{"formula": "Ge4S2SeTe", "sg": "Cm", "case": "(0 1 0)-oriented surface, 9.9 Å film", "xc": "DFT-PBE", "E_vac − E_CBM [eV]": 4.2}
{"formula": "CdInS2Br", "sg": "C2/m", "xc": "DFT-PBE", "V/N [Å3/atom]": 25}